Calculated properties

Within HSE06, elpasolite Rb2NaLuF6 is found to have a calculated band gap of 8.76 eV.
hexagonal HfIrBe (space group P63/mmc, #194) was studied in r2SCAN, where its calculated band gap equals 0.00 eV.
Within PBE, rhombohedral Na4HgBi2 (space group R-3m, #166) is found to have a calculated band gap of 0.00 eV.
hexagonal K2LuTe2Cl (space group P63/mmc, #194) was studied in HSE06, where its calculated band gap equals 2.15 eV.